Calculated properties

formula, space group, case, theory, remark, ionization energy [eV]
(110) β-Lu₂O₇Si₂ surface, -, -, DFT (r2SCAN), -, 6.84
(10-1) Er₂Rb₃S₆Sb surface, C2/m, -, DFT (r2SCAN), 4f levels left out, 4.31
(21-31) Ac₆O₁₂W surface, R-3, -, DFT (r2SCAN), -, 5.09
(001) CoNaNi₂O₆ surface, I4₁/amd, spin-restricted, r²SCAN+U+rVV10, -, 6.96
(0001) Hf₂N₃Na surface, P6₃/mmc, -, DFT (r2SCAN), -, 1.27
Ga2O3, P61, (11-20) surface, DFT (r2SCAN), -, 7.03
Al5As3SeS2, Pmc21, (010) surface, r²SCAN+rVV10, -, 6.22
(010) O₂SbTl surface, C2/c, -, DFT (r2SCAN), -, 4.82
(001) AgTe₂Y surface, P-42₁m, -, DFT (r2SCAN), -, 5.30
pyrite-type PtP2, Pa-3, (100) surface, DFT (r2SCAN), -, 5.58
(001) BaHfN₂ surface, P4/nmm, -, r²SCAN+rVV10, -, 2.16
(100) O₆SU surface, P-1, -, r²SCAN+rVV10, -, 8.65